First-principles data

* (101) surface of α-cristobalite SiO₂ with 4.9 Q³ silanols/nm², band of the bend of OH bonded to Si (mixed with the Si-O stretch of OH bonded to Si; motion of the slab's own bonds; 2 modes per cell) at the reacting site after the step O-Hf(C5H5)(NMe2)2* → O-HfH(C5H5)(NMe2)* + MeN=CH2 (earlier: HfCp(NMe2)3 binds at O-H and loses NMe2 as HNMe2), 1.6 nm² cell: r2SCAN+rVV10 (remark: not checked against measurements; the product may have lower forms) integrated IR absorption intensity per cell, polarised along the surface normal 6.6 km/mol
* gas-phase reaction Si(CH3)3(NHSi(CH3)3) + B(OH)(OSiH3)2 → Si(CH3)3(OB(OSiH3)2) + Si(CH3)3(NH2), second reactant: a molecular model of boron's hydroxyl; surface modeled: silica: ωB97M-V//ωB97X-D3(BJ) (remark: not checked against measurements) activation enthalpy at 298 K relative to the separated reactants on the singlet surface 69.5 kJ/mol
* pristine C54-TiSi₂(001), tricarbonyl(trimethylenemethane)ruthenium adsorbed on a full inhibitor layer of pyridine (bound by pyridine → C5H4N* + H*; 3.8 per nm²), less one molecule per cell,, 1.57 nm² cell, gas at 10 Pa: transition-state theory on optB88-vdW//r2SCAN+rVV10 (remark: not checked against measurements; the slab has a lower form; with estimated vibrations) log10(θ) at adsorption-desorption equilibrium for the intact molecule, 250 °C, reactions ignored -6.5
* reaction Zn(Me-amd)(C2H5)* → Zn(Me-amd)* + C2H5* on Ir(111), Me-amd: N,N'-dimethylacetamidinate: RPBE//rev-vdW-DF2 (remark: this method puts whole depositions too far uphill) ΔE of reaction with adsorbates at infinite separation -0.46 eV
* scandium-doped wurtzite AlN (29.2% of cation sites), stress-free, one quasi-random Al34Sc14N48 cell: HSE06 κ_⊥ (static, perpendicular to c, fixed strain) 9.06, ε_zz (static, z ∥ c) at constant strain 12.17
* SiMe3Cl adsorbed on a free monolayer of WSe2, coverage 0.66 per nm², intact: rev-vdW-DF2//r2SCAN+rVV10 (remark: not checked against measurements) adsorption energy, negative when adsorption is favourable -0.36 eV
* 4H-SiC (P63mc), B on C's site, 4H polytype, quasi-cubic (k) C site, charge -1, no free-carrier scattering, 1e20 defects/cm³, averaged over directions: HSE06 (partly with r2SCAN force constants) + T-matrix and Boltzmann transport (remark: the same calculation in r2SCAN missed its lab check on dopants that give free carriers; the defect's scattering is probably a little low; the change in the bonds probably reaches beyond the atoms calculated) relative decrease in lattice thermal conductivity κ_L at 300 K 8.2 %, additional thermal resistivity at 300 K 0.19 m K/kW
* Si–Br bond-breaking reaction of SiH(SiH₃)₂–Br, a cluster model for Si following halogen-based etching, with OH⁻(aq), 3 further explicit waters, etchant at 1 mol/L, direct path with no adduct: ωB97M-V/SMD//B3LYP-D4 (remark: this method missed its lab check; rough, as its top isn't a saddle) gas-phase electronic contribution to ΔG‡ at 25 °C -65.4 kJ/mol, solvation contribution to the Gibbs free energy of activation (implicit solvent, 25 °C) 41.0 kJ/mol, zero-point vibrational energy (ZPVE) contribution to the Gibbs energy of activation at 25 °C 6.6 kJ/mol, thermal enthalpy contribution to ΔG‡ at 25 °C 0.3 kJ/mol, entropy term (-TΔS) of the free energy barrier at 25 °C 52.0 kJ/mol
* single In atom adsorbed on clean TiN(100): transition-state theory on rev-vdW-DF2 with r2SCAN+rVV10's prefactor (remark: the same calculation in r2SCAN+rVV10 missed its lab check on barriers; the program warned about an electronic state) site-to-site jump frequency per path along the easiest direction at 25 °C 2.5e+08 s⁻¹, site-to-site jump frequency per path along the easiest direction at 100 °C 1.4e+09 s⁻¹, site-to-site jump frequency per path along the easiest direction at 250 °C 9.5e+09 s⁻¹, site-to-site jump frequency per path along the easiest direction at 400 °C 2.7e+10 s⁻¹
* monoclinic HfO₂, pair made of a La-on-Hf substitution and an O vacancy, charge 0, spin 1/2, on the O site with 3 Hf at a mean 2.08 Å, about C1 symmetry, nucleus: Hf with 7 O at 2.03 to 2.26 Å, 3.52 Å from the atom with the most spin: DD-PBE0 on HSE06 geometries (remark: hardly checked against measurements for such a metal; the orbital term is left out, and may be large; the isotropic part lacks core polarization) A_iso(¹⁷⁷Hf) 14.2 MHz, ¹⁷⁷Hf dipolar HFC A_dip (A∥ = A_iso + 2A_dip) 0.64 MHz
* bare WC(0001), ending in W versus amorphous SiO2 with 4.1 OH per nm², initial uptake of MoOCl4 with no inhibitor, precursor at 10 Pa: transition-state theory on rev-vdW-DF2//r2SCAN+rVV10 (no better than guessing on published processes) (remark: this method missed its lab check on sticking probabilities; first steps on ideal surfaces, not a film's selectivity; one patch of a glass that a learned potential made; the slab has a lower form; this approach missed its lab check on selectivity; uptake on WC(0001) may be too high) log10 of the uptake rate on WC(0001) over that on SiO₂ at 250 °C 2.3, log10 of the uptake rate on WC(0001) over that on SiO₂ at 400 °C 2.9, log10 of the uptake rate on WC(0001) over that on SiO₂ at 550 °C 3.2
* gaseous HfCl⁺, singlet, cation of: hafnium monochloride: B2GP-PLYP-D3(BJ)//ωB97X-D3(BJ) ΔE_elec(triplet − singlet) 0.21 eV